DFT results

We ran r²SCAN on YAgPb (space group P-62m, hexagonal) and found that its atomic volume is 24.6 Å³ per atom.